a substitutional Rh impurity at a lattice site 2.2 Å beneath the (0001) surface of Ti was studied in r2SCAN+rVV10 on rescaled rev-vdW-DF2 geometries (remark: the same calculation in rev-vdW-DF2 missed its lab check on pure metals; magnetic, but relaxed without spin), where its substitution energy (Rh taken from solid Rh, Ti returned to solid Ti) equals -1.02 eV and its segregation energy (from the like site 4.5 Å deep, negative if this site is favored) equals 0.02 eV.
substitutional Sc at a top-layer Al site of the Al-terminated RuAl(100) surface was studied in rev-vdW-DF2 (remark: this method missed its lab check on pure metals), where its substitution energy (Sc taken from solid Sc, Al returned to solid Al) equals -0.51 eV and its segregation energy (from the like site 5.8 Å deep, negative if this site is favored) equals -0.71 eV.